First-principles data

crystal & symmetry & case & method & remark & result \\
\hline
trigonal In2AlP2As & P3m1, no. 156 & - & PET-OMAD-S (machine-learned potential) & without LO-TO splitting & ω_max(Γ) 429 cm⁻¹ \\
Cr5Co & Cmmm & - & MACE-MPA-0 (machine-learned potential) & not the ground state & bulk elastic modulus 173 GPa \\
cubic Fe2Pt & Fd-3m, no. 227 & all spins aligned parallel & GGA-PBEsol & - & electronic DOS in a window of about ±0.2 eV centered on the Fermi energy 0.795 states/eV per atom; max. atomic spin moment ms 2.306 Bohr magnetons \\
monoclinic In5Br4I & C2/m, no. 12 & +2.4% shear, axes [001] and [010] & HSE & - & calculated lowest direct band-gap energy E_dir 1.780 eV \\
LiLu2RuO6 & C2/m & - & GGA-PBEsol & - & cell volume per atom 11.1 Å³ per atom \\
cubic Sr2HfPtO6 & Fm-3m, no. 225 & at 10 gigapascals & mBJ & - & onset of the high-absorption region (α ≥ 10/μm) 4.982 eV; reflectivity at 589 nm 13.34 %; index of refraction at 589 nm 2.151; optical extinction coefficient at a wavelength of 589 nm 0.000; index of refraction at 193 nm 2.528; optical extinction coefficient at a wavelength of 193 nm 1.251 \\
monoclinic C4F12O5Sb2 & C2/c, no. 15 & at 3 gigapascals & rVV10 & - & frequency of the lowest Γ-point optical mode (negative values denote imaginary frequencies) 36.52 cm⁻¹ \\
orthorhombic FeCo2Ni5 & Cmmm, no. 65 & - & BEEF-vdW & doubtful: it includes the strain energy of another functional's geometry & E_form 0.01 eV/atom \\
SrMnP & P4/nmm & at 4.5 GPa & GGA-PBEsol & - & electronic DOS in a window of about ±0.2 eV centered on the Fermi energy 0.596 states/eV per atom; spin polarization P close to the Fermi level -31.38 %; max. atomic spin moment ms 1.553 Bohr magnetons; MCA energy (positive for easy-axis anisotropy) 0.104 meV atom⁻¹; Ku 0.847 MJ/m³; orbital moment of the most magnetic element 0.021 Bohr magnetons \\
CaSnC2O6 & R-3 & - & HSE & - & onset of the high-absorption region (α ≥ 10/μm) 4.830 eV; reflectivity at 589 nm 9.110 %; index of refraction at 589 nm 1.865; optical extinction coefficient at a wavelength of 589 nm 0.000; index of refraction at 193 nm 1.914; optical extinction coefficient at a wavelength of 193 nm 0.913 \\
tetragonal SrPbMo2O8 & I-4, no. 82 & under uniaxial strain of -1.6% in the [001] direction & HSE & - & mean strain normal to the load axis 0.452 % \\
TaTi5Fe4Cu2 & I4/mmm & - & GGA-PBEsol & - & calculated electronic band gap 0.00 eV \\